## Lu2AsTe (R-3m), (10-14) surface
DFT-PBE results
surface energy per unit area: 0.55 J/m^2

## rocksalt SnAs(110) (Fm-3m)
DFT-PBE results
surface energy per unit area: 0.43 J/m^2

## TlPb2F7 (C2/m), (20-1) surface
r²SCAN+rVV10 results
surface energy per unit area: 0.28 J/m^2

## TaPt(111) (Cmcm)
DFT-PBE results
surface energy per unit area: 1.98 J/m^2

## ThRh2(10-12) (P6_3/mmc)
DFT-PBE results
surface energy per unit area: 1.33 J/m^2

## CuAl2-type Cr2B(211), no spin
DFT-PBE results
surface energy per unit area: 3.38 J/m^2

## CaUSi (P4/nmm), (001) surface
DFT-r2SCAN results
surface energy per unit area: 0.50 J/m^2

## C15 NaPt2(331)
DFT-r2SCAN results
surface energy per unit area: 1.44 J/m^2